First-principles data

Crystal; Symmetry; System; Method; Bulk modulus [GPa]; lab value
magnesium silver gold antimonide Mg₄AgAu₃Sb₄; P-43m; -; PBEsol; 76; -
Al (aluminum); -; -; PBE; 79; bulk modulus = 75 GPa (pure, soft)
K-Cd-Bi compound KCdBi; P4/nmm; -; PBEsol; 22; -
ordered In₀.₅Al₀.₅N; P3m1; -; PBEsol; 162; -
tantalum vanadium nitride TaVN; P3m1; -; r2SCAN; 267; -
barium mercury oxide BaHgO₂; R-3m; -1.5% (0001) biaxial strain; PBEsol; 56; -
wurtzite Si₀.₅Ge₀.₅; P6₃mc; -2.4% (0001) biaxial strain; PBEsol; 96; -
NiAs-type SnCu; P6₃/mmc; -; PET-MAD-S 1.6 (machine-learned potential); 76; -
Nb-W compound NbW; Pm-3m; -; PET-OMAD-S (machine-learned potential); 216; -
rutile SnO2; P42/mnm; -3% biaxial strain in the (001) plane; PBEsol; 231; unstrained SnO2 (rutile, P42/mnm): bulk modulus = 218 GPa (K' fixed at 7)
AlBPSb; P3m1; -; PET-OMAD-S (machine-learned potential); 87; -
NiAs-type nickel(II) telluride; -; -; PBEsol; 119; bulk modulus = 103 GPa
Au (gold); -; -; PBEsol; 176; bulk modulus = 167 GPa
HfZrCN; P3m1; -; MACE-MPA-0 (machine-learned potential); 241; -
Pt (platinum); -; -; PBE; 252; bulk modulus = 279 GPa
zirconium tungsten nitride ZrW₃N₄; Pm-3m; -; PW91; 325; -